Calculated properties

| Compound | Symmetry | Case | Theory | Remark | Substitution energy [eV] |
|---|---|---|---|---|---|
| In2AlN3 | No. 156 | mercury dopant on an aluminum site, 1/4 substitution | vdW-DF-C09 | doubtful: it includes the strain energy of another functional's geometry | 4.57 |